Task: estimate the DFT (r2SCAN) result for monoclinic Pt3C in #11 (remark: the magnetic order is undecided).
Answer: maximum local moment m_max 0.22 μ_B, volume magnetization μ_0M 0.11 T, magnitude of the spin polarization at the Fermi level 9 % and ferromagnetic stabilization energy relative to the lowest competing magnetic order 0.0 meV per magnetic atom

Task: estimate the r2SCAN+rVV10 result for monoclinic CsRbPbSn in #15.
Answer: density 4.92 g/cm3, E_compound − E_competing phases 26 meV atom⁻¹ and E_coh per atom 2.42 eV/atom